Simulation summary

Q: What does r2SCAN give for tetragonal EuTiO3?
A: The lightness (L*) is 37, the CIELAB red-green coordinate a* is 0.00, the CIELAB b* is -15 and the CIE 1976 a,b chroma is 15.